Calculated properties

| compound | symmetry | system | functional | remark | result |
|---|---|---|---|---|---|
| CdPd5Zn2 | I4/mmm | - | r2SCAN | doubtful | average DOS within approximately ±0.2 eV of the Fermi level 0.310 states/eV per atom |
| InMn5 | Cmmm | +1% [010] uniaxial strain | PBEsol | - | longest center-to-vertex distance in the Mn coordination polyhedron 2.709 Å; mean ε_trans -0.344 % |